{"compound": "a-InGaZnO4 at a low density of 4.75 g/cm³", "system": "Zn atom (bonded to 4 O at 1.88 to 2.18 Å), quenched structure 8, no defects", "method": "r²SCAN with semicore states", "remark": "such values missed their lab check; a learned potential made the glass", "electric quadrupole interaction constant C_Q(⁶⁷Zn) [MHz]": 44.5}